formula; symmetry; system; method; WF [eV]
Co3Ni; P63/mmc; (30-31) surface; DFT-r2SCAN; 4.75
Ca2MgPd2; Immm; (001) surface; DFT-r2SCAN; 2.40
Fe2Pt3; Fdd2; (010) surface; DFT-r2SCAN; 4.51
ReRu3Si4; Im-3m; (211) surface; DFT-r2SCAN; 4.69